Simulation summary

[MACE-MPA-0 (machine-learned potential)] Cs3Bi3S3TeSe2 [Cm]: mean atomic volume = 35 Å3/atom
[vdW-DF-cx] Mg3Ta2TiOs6 [Cmmm]: density of states N(E) averaged over approximately E_F ± 0.4 eV = 0.742 states/eV per atom